{"compound": "α-cristobalite SiO2(101) with 4.9 single silanols per nm²", "system": "reaction O-Si(SiCl3)Cl2* + iPrOH → O-Si(SiCl3)Cl(OiPr)* + HCl (co-reactant's ligand exchange; following O-H* + Si2Cl6 → O-Si(SiCl3)Cl2* + HCl; the grafted Si is bonded to one O of the surface; SiCl3 = trichlorosilyl), 1.63 nm² cell", "method": "r2SCAN+rVV10", "remark": "charges from the smooth valence density", "q_Bader(reacting Si) at the TS [e]": 2.37, "q_Bader(reacting Cl) at the TS [e]": -0.72}
{"compound": "zincblende gallium arsenide", "space_group": "F-43m", "system": "B_Ga-Va_Ga, charge 0, spin 3/2, about Cs symmetry, nucleus: As with 4 Ga at 2.45 to 2.47 Å, 8.35 Å from the atom with the most spin", "method": "DD-PBE0 on HSE06 geometries", "remark": "the ground state is unsure; the isotropic part lacks core polarization", "Fermi contact hyperfine constant of ⁷⁵As [MHz]": 8.90, "⁷⁵As anisotropic hyperfine constant b (A∥ = a + 2b) [MHz]": 5.37}
{"compound": "hexagonal La2O3", "space_group": "P-3m1", "system": "Au on La's site", "method": "DFT (r2SCAN)", "Q_Bader(Au), q = +4 [e]": 1.62, "Q_Bader(Au), q = +3 [e]": 1.11, "Q_Bader(Au), q = +2 [e]": 1.10, "Q_Bader(Au), q = 0 [e]": 1.07, "Q_Bader(Au), q = -2 [e]": 0.31, "Q_Bader(Au), q = -4 [e]": -0.70}
{"compound": "(100)-oriented molybdenum with 2.5 × 10¹⁴ chlorine atoms/cm² added to its bare surface", "system": "recoil ejection of MoCl from the surface, kick along the outward normal to the group MoCl as a whole with ligands that it shared with its neighbours, which has 9 Mo-Mo and 1 Cl-Mo bonds to the surface and whose Mo lies 2.12 Å below the highest atom, 0.79 nm² cell at 0 K", "method": "DFT (r2SCAN)", "remark": "this method missed its lab check on differences between elements' cohesive energies", "ΔE for removal of neutral MoCl to infinity (all atoms frozen) [eV]": 7.50}
{"compound": "2×1 dimer-reconstructed diamond(100) surface, one F per dimer atom", "system": "etch step (*C)2(*CF)CF + F(g) → (*C)(*CF)CF2 + *C• (F• breaking the C-C back bond), 1.01 nm² cell", "method": "RPBE//r2SCAN+rVV10", "remark": "r2SCAN+rVV10 missed its lab check on barriers; semilocal DFT tends to lower or remove radicals' barriers", "E(TS) − E(adsorbed state) [eV]": 3.31, "energy of the TS referenced to the separated reactants [eV]": 3.32, "activation energy of the reverse reaction [eV]": 0.91}
{"compound": "C-type yttria", "system": "point defect P_O, with the pure elements as reservoirs", "method": "hybrid DFT (HSE06)", "remark": "an unsure finite-size correction; not checked against measurements", "formation energy E_f of the defect with charge +7 for a Fermi level at the top of the valence band [eV]": -8.50}
{"compound": "stibnite Sb2S3", "space_group": "Pnma", "system": "Cd on Sb's site, on the 4c site with 6 S neighbours at a mean 2.84 Å", "method": "DD-RSH-CAM", "remark": "this method missed its lab check", "charge-state transition level (1+/1−) referenced to the VBM [eV]": 0.50, "charge-state transition level (1+/1−) under the CBM [eV]": 1.31}
{"compound": "rearranged form of amorphous Ta2O5 with OH, after adsorbing 0.8 HCl per nm²", "system": "removal of one surface atom as H2O(g), 1.27 nm² cell", "method": "r2SCAN+rVV10", "remark": "not checked against measurements; an upper bound; one patch of a glass that a learned potential made; the starting surface has a lower form", "removal energy at the easiest site found, with any ligands taken from the surface [eV]": 1.41}
{"compound": "elementary step Ir(CH2CHCH2)3* → Ir(CH2CHCH2)2* + CH2CHCH2* over Ir(211) in the presence of 7.7 preadsorbed CO species per nm²", "system": "1.82 nm² cell", "method": "r2SCAN+rVV10//rev-vdW-DF2", "remark": "the same calculation in rev-vdW-DF2 missed its lab check on clean surfaces' barriers; any barrier to entering the layer is left out", "energy of the activated complex relative to the reactant in the gas phase [eV]": -2.80}
{"compound": "gas-phase dissociative ionization e⁻ + Ti(CH2tBu)Cl3 → Ti(CH2tBu)Cl2⁺ (rearranged) + Cl + 2 e⁻", "method": "B2GP-PLYP-D3(BJ)//ωB97X-D3(BJ)", "remark": "not checked against measurements", "thermochemical onset at 0 K [eV]": 11.16}
{"compound": "non-crystalline In-Ga oxide of metal composition In:Ga = 1:2", "system": "Ga atom (neighbours O at 1.86, 1.91, 1.98, 2.00 and 2.14 Å; nearest metal Ga at 2.81 Å; 3.72 Å from the defect) at an O vacancy (charge +2; the missing O was bonded to 1 In and 2 Ga; nearest metals Ga at 1.8 Å, In at 2.1 Å, Ga at 2.6 Å, Ga at 3.2 Å and In at 3.3 Å)", "method": "DFT (r2SCAN)", "remark": "such values missed their lab check; a learned potential made the glass; includes a lasting rearrangement of the glass", "C_Q(⁷¹Ga) [MHz]": 13.2, "electric field gradient asymmetry parameter": 0.49}
{"compound": "amorphous InGaZnO4 of low density (4.75 g/cm³)", "system": "O atom (neighbours Ga at 1.94 Å (which has 4 O), Zn at 2.07 Å (4 O), In at 2.08 Å (4 O), Zn at 2.18 Å (4 O)), defect-free, quenched sample 8, 1 eV broadening, energy scale calibrated to ZnO's measured peak", "method": "r2SCAN with a full core hole", "remark": "not checked against measurements; a learned potential made the glass", "O K-edge σ_abs at peak 1 of 3 [Mb]": 1.07, "oxygen K-edge photoabsorption cross section at peak 2 of 3 [Mb]": 0.51, "O K-edge XAS peak height (absolute cross section, 3rd of 3 peaks) [Mb]": 0.56}
{"compound": "non-crystalline In-Zn oxide of metal composition In:Zn = 5:1", "system": "O atom (bonded to 3 In and 1 Zn; 3.64 Å from the defect) at an O vacancy with one H 3.7 Å away (charge -1; as H on metal; the missing O was bonded to 3 In; the metals nearest to the vacant site are In at 1.9 Å, In at 2.0 Å, In at 2.4 Å, In at 2.7 Å and Zn at 4.0 Å)", "method": "LAK on r2SCAN geometries", "remark": "such values missed their lab check; a learned potential made the glass; the structure isn't a minimum in HSE06; it may ionize in a larger cell; metals trap two of the electrons, and in HSE06 such forms are almost never as stable as charge +1", "C_Q (e²qQ/h) of ¹⁷O [MHz]": -2.65}
{"compound": "pre-reaction complex of the gas-phase ligand exchange NbH3Cl2 + AlH3 → NbH4Cl + AlH2Cl", "system": "singlet", "method": "ωB97X-D3(BJ)", "aluminum–chlorine distance for the bond that the reaction forms [Å]": 4.38, "Mayer bond order of the Al–Cl bond formed in the reaction": 0.00}
{"compound": "the reaction CH2CHCH* → CHCHCH* + H* on Al-terminated Ni2Al3(10-11)", "method": "optB88-vdW//rev-vdW-DF2", "remark": "not checked against measurements", "reaction energy with each species adsorbed separately [eV]": -0.31}
{"compound": "Zr-O bond breaking by H3PO4(aq) in ZrO2 modeled as a Zr(OH)3-OZr(OH)3 cluster", "system": "6 further explicit waters, etchant at 1 mol/L, a path on which the metal first binds the new group", "method": "PBE0-D3(BJ)/SMD//B3LYP-D4", "remark": "this method missed its lab check; the metal has fewer neighbors than in many solids, so may react far more easily than its film; the metal may hold too few waters; ωB97M-V's barriers on metals are below measured ones; forms with a further bridge, which can be much lower, were left out", "effective activation Gibbs energy at 25 °C (maximum rise above the lowest preceding minimum, reactants and off-path minima included) [kJ/mol]": 56.4, "base-10 logarithm of the per-bond Eyring rate in s⁻¹ at 25 °C and an etchant concentration of 1 mol L⁻¹": 2.9}
{"compound": "interstitial O2 in amorphous Ga-Zn-O (Ga:Zn = 5:1)", "method": "HISS", "remark": "a learned potential made the glass; not checked against measurements, and a related check on crystals missed", "site-to-site standard deviation of the 0/-2 thermodynamic transition level (sites beside voids) [eV]": 0.13, "site-to-site standard deviation of the 0/-1 thermodynamic transition level (sites beside voids) [eV]": 0.19, "site-to-site standard deviation of the -1/-2 thermodynamic transition level (sites beside voids) [eV]": 0.15}
{"compound": "clean (-111) surface of monoclinic ZrO2", "system": "ordered monolayer of the alcohol C8H18O (R-OH → RO* + H*, R = octyl, H* on a surface anion)", "method": "rev-vdW-DF2", "remark": "this kind of calculation missed its lab check; at one density or more, protons moved, so the layer isn't quite the equation's product", "optimal packing density in terms of energy per molecule, comparing 2.25 and 4.51 [molecules/nm²]": 2.25}
{"compound": "ordered Hf0.5Zr0.5O2", "space_group": "Pc", "system": "La_Zr-Va_O, on the O site with 1 Hf + 2 Zr neighbours at a mean 2.11 Å, net spin 0 μB at charge -1 and 1 μB at charge -2", "method": "DD-r2SCAN", "remark": "one charge is never the lowest (negative U); the host also self-traps holes; such values missed their lab check", "photoluminescence linewidth at 0 K for recombination of a valence-band hole with the defect in charge state -2 [eV]": 0.50}
{"compound": "clean GaN(10-10)", "system": "N atom (bonded to 2 C, and to Ga of the surface) of intact adsorbed pyridine, coverage 1.01 per nm²", "method": "HSE06 ΔSCF on r2SCAN+rVV10 geometries", "remark": "not checked against measurements; less sure, as electrons probably drifted into a level that the hole pulls down", "N 1s binding energy shift referenced to N bonded to 2 C in gaseous C5H5N [eV]": 0.97}
{"compound": "additional tin atom in an a-C:H matrix with 36 atomic percent hydrogen", "system": "charge +2, Fermi level at mid-gap, mean over cells' lowest sites", "method": "HSE06 on r2SCAN geometries", "remark": "not checked against measurements; the glass is a bond-switching model; charge or spin leaves the guest in some cells", "solution energy relative to a free Sn atom [eV]": 2.35}
{"compound": "the second intermediate in the aqueous cleavage of the Si-O bond of Si(OSiH3)3-OSiH3 (a cluster model of SiO2) by two HF", "system": "3 further explicit waters, etchant at 1 mol/L, its parts already together, associative path; at this point: adduct", "method": "ωB97M-V/SMD//B3LYP-D4", "Si(central)–O(leaving) Wiberg index": 0.69, "intrinsic atomic orbital (IAO) charge on the Si center [e]": 1.91, "partial charge on the leaving oxygen from intrinsic atomic orbital analysis [e]": -1.00, "WBI(Si–F, new bond)": 0.49}
{"compound": "V_Si near the fully strained Si0.5Ge0.5/Si(001) heterointerface", "system": "2.1 Å into the Si0.5Ge0.5 from interface 1, at a site bonded to 1 Ge + 3 Si", "method": "hybrid DFT (HSE06)", "remark": "one site in one model; this method missed its lab check", "effective electron correlation energy, U_eff, of the defect in charge state -1 [eV]": 0.31}
{"compound": "clean Ru(0001) surface", "system": "band of the antisymmetric deformation of CH3 bonded to N (the lower in wavenumber of 2 such; 2 modes per cell) at the reacting site after the step SiMe3* → SiMe2* + Me* (earlier: SiMe3(NMe2) dissociates at its bond to NMe2), 1.0 nm² cell", "method": "r2SCAN+rVV10", "remark": "not checked against measurements; the product may have lower forms", "IR intensity per cell from the dynamic dipole normal to the surface [km/mol]": 0.3}